| crystal | symmetry | case | functional | remark | result | measured |
|---|---|---|---|---|---|---|
| monoclinic Al<sub>4</sub>GaP<sub>3</sub>As<sub>2</sub> | Cm, monoclinic | - | DFT (r2SCAN) | - | mean atomic volume 21.4 A^3/atom | - |
| tetragonal Rb<sub>2</sub>NiBr<sub>5</sub> | I4mm, tetragonal | (1 0 0) surface, 18.6 Å thick | DFT-PBEsol | - | EA 5.64 eV | - |
| AgGa2AsSe2 | I-4m2 | (100) surface, 4.0 Å film | r2SCAN+D4 | - | valence band maximum below the vacuum level 4.52 eV | - |
| CaZr<sub>5</sub>N<sub>6</sub> | - | (010) slab, ~15 Å slab cut parallel to {110} of the cubic parent structure, with C occupying the outermost N sites | hybrid DFT (HSE06) | - | density of states within about 0.2 eV of the Fermi energy 0.304 states/eV per atom | - |
| monoclinic Ag<sub>2</sub>GeTe<sub>3</sub> | Cm, monoclinic | neutral Ag on the Ge site, 30-atom supercell, referenced to the pure elements | DFT (r2SCAN) | doubtful: it includes the strain energy of another functional's geometry | defect formation enthalpy ΔH<sub>f</sub> 0.60 eV | - |
| orthorhombic ordered ZnCl<sub>1.5</sub>Br<sub>0.5</sub> | Pmm2, orthorhombic | Al incorporated on the Zn sublattice (next to 2 Br and 2 Cl), on 1 of 8 sublattice sites | r2SCAN+D3(BJ)-ATM | - | energy of substitution 1.44 eV | - |
| tetragonal RhCu<sub>4</sub>Ag<sub>4</sub> | I4/mmm, tetragonal | - | DFT-PBEsol | - | bulk modulus 152 GPa | - |
| orthorhombic cadmium selenide | Pmmn, orthorhombic | (1 0 0) surface, 4.3 Å thick | HISS | - | valence band maximum below the vacuum level 6.77 eV | CdSe (P63mc): ionisation energy = 6.65 eV |